Calculated properties

crystal, system, method, remark, result
vacant N site near the interface of Si3N4 on both polar faces of Al0.25Ga0.75N, "5.3 Å into the amorphous Si3N4 from interface 2, the N face, (000-1), of Al0.25Ga0.75N against Si3N4, at a site bonded to 3 Si", HISS, one site in one model; includes a wider rearrangement of the stack; the same calculation in HSE06 missed its lab check, "Et − Ev (+1/-1), Al0.25Ga0.75N 4.39 eV"
V_N defect in the interface region of Al2O3 on Al0.25Ga0.75N(0001), "4.0 Å into the Al0.25Ga0.75N from interface 1, the Ga face, (0001), of Al0.25Ga0.75N against Al2O3, at a site bonded to 2 Al + 2 Ga", HISS, one site in one model; the same calculation in HSE06 missed its lab check, "Et − Ev (+3/+1), Al0.25Ga0.75N 1.04 eV; Et − Ev (+1/0), Al0.25Ga0.75N 3.86 eV; Et − Ev (0/-1), Al0.25Ga0.75N 4.12 eV"